{"formula": "W3V3Ge2", "sg": "R32, #155", "case": "(10-10) surface, 7.9-Å-thick slab", "xc": "r2SCAN", "work function [eV]": 4.24}
{"formula": "Ir2Rh", "sg": "I4/mmm", "case": "(100) surface, 4.0 Å film", "xc": "EV93", "work function [eV]": 4.02}
{"formula": "AuSn3Sb", "sg": "P21/c", "case": "(001) surface, 17.8 Å film", "xc": "r2SCAN", "work function [eV]": 4.21}
{"formula": "W2Al5", "sg": "P4/mbm", "case": "(100) surface, 4.6 Å film", "xc": "r2SCAN", "work function [eV]": 4.44}
{"formula": "MoCo2", "case": "(001) film, about 8 Å thick ({0001} on the underlying hexagonal axes), with Ni for the outermost Co", "xc": "HISS", "remark": "doubtful", "work function [eV]": 4.81}
{"formula": "YSc2Sb3", "case": "(100) film, about 8 Å thick ({110} on the underlying cubic axes)", "xc": "HISS", "work function [eV]": 4.12}
{"formula": "SnCuZr", "sg": "P6_3mc, #186", "case": "(11-20) surface, 6.6-Å-thick slab", "xc": "HISS", "work function [eV]": 4.21}
{"formula": "NbAs2", "sg": "C2/m", "case": "(100) surface, 8.1 Å film", "xc": "PBEsol", "work function [eV]": 4.60}
{"formula": "RuTi3", "sg": "Immm, #71", "case": "(100) surface, 9.2-Å-thick slab", "xc": "r2SCAN", "work function [eV]": 3.44}
{"formula": "Np2Rh2In", "sg": "P4/mbm", "case": "(100) surface, 7.5 Å film", "xc": "LDA", "work function [eV]": 3.50}
{"formula": "Fe2C (diiron carbide)", "case": "slab cut parallel to the (010) plane, t ≈ 10 Å, outermost Fe atoms replaced with Mn", "xc": "PBEsol", "work function [eV]": 4.62}
{"formula": "ZnAgPtSc", "case": "slab cut parallel to the (110) plane, t ≈ 9 Å, outermost Ag atoms replaced with Au", "xc": "HSE06", "work function [eV]": 4.18}
{"formula": "W2Ga2Al7", "sg": "C2/m", "case": "(010) surface, 12.2 Å film", "xc": "r2SCAN", "work function [eV]": 4.07}
{"formula": "PdScY", "sg": "Pnma, #62", "case": "(001) surface, 8.3-Å-thick slab", "xc": "MS1", "work function [eV]": 2.78}
{"formula": "YAsO", "sg": "Imm2", "case": "(100) surface, 7.8 Å film", "xc": "HSE06", "work function [eV]": 3.42}
{"formula": "Pt2TaS3Se3", "sg": "Cm, #8", "case": "two-dimensional crystal, 2 ML", "xc": "r2SCAN", "remark": "doubtful", "work function [eV]": 4.66}
{"formula": "In2AuBa8", "sg": "C2/m, #12", "case": "(001) surface, 7.6-Å-thick slab", "xc": "PBEsol", "work function [eV]": 2.59}
{"formula": "Sn5AuP4", "sg": "I4/mmm, #139", "case": "(100) surface, 5.9-Å-thick slab", "xc": "HSE06", "remark": "doubtful: the cells may differ in a second way, such as a distortion that only some of them made, so their differences needn't come from the stated change", "work function [eV]": 4.61}
{"formula": "Au2Ba3Ge4", "case": "slab cut parallel to the (001) plane, roughly 9 angstroms thick, using the ordered phase's crystallographic axes, outermost barium atoms replaced by lanthanum", "xc": "TM", "work function [eV]": 3.86}
{"formula": "kotulskite (PdTe)", "sg": "P63/mmc", "case": "(11-20) surface, 10.4 Å film", "xc": "LDA", "work function [eV]": 4.93}
{"formula": "PbTe2", "sg": "I4/mcm", "case": "(100) surface, 6.9 Å film", "xc": "PBEsol", "work function [eV]": 4.76}
{"formula": "Ga2Mo2Ti", "sg": "P4/mbm, #127", "case": "(100) surface, 16.7-Å-thick slab", "xc": "r2SCAN", "work function [eV]": 4.29}
{"formula": "PtIrTi", "sg": "P6_3/mmc, #194", "case": "(10-10) surface, 11.3-Å-thick slab", "xc": "vdW-DF3-opt2", "work function [eV]": 4.12}
{"formula": "NiPd2", "sg": "I4/mmm, #139", "case": "(001) surface, 16.3-Å-thick slab", "xc": "r2SCAN", "work function [eV]": 4.90}
{"formula": "MgIn8", "case": "(001) film, about 10 Å thick", "xc": "GAM", "work function [eV]": 3.79}
{"formula": "AgPdSrBa", "sg": "F-43m, #216", "case": "(110) surface, 10.8-Å-thick slab", "xc": "PBEsol", "work function [eV]": 2.22}
{"formula": "CoRhHfSc", "sg": "F-43m, #216", "case": "(110) surface, 8.9-Å-thick slab", "xc": "PBEsol", "work function [eV]": 4.11}
{"formula": "SnSc2N", "sg": "R-3m, #166", "case": "(11-20) surface, 9.8-Å-thick slab", "xc": "r2SCAN", "work function [eV]": 3.05}
{"formula": "AgNi2La2", "sg": "P4/mbm, #127", "case": "(101) surface, 6.8-Å-thick slab", "xc": "HSE06", "work function [eV]": 2.68}
{"formula": "Mn4Al3", "case": "(001) film, about 10 Å thick ({100} on the underlying cubic axes), with Ga for the outermost Al", "xc": "LDA", "remark": "doubtful", "work function [eV]": 4.14}
{"formula": "InNb4C2P", "sg": "P-6m2, #187", "case": "(11-20) surface, 8.0-Å-thick slab", "xc": "HSEsol", "work function [eV]": 3.83}
{"formula": "NbRu3", "sg": "P63/mmc", "case": "(0001) surface, 6.5 Å film", "xc": "rev-vdW-DF2", "work function [eV]": 4.95}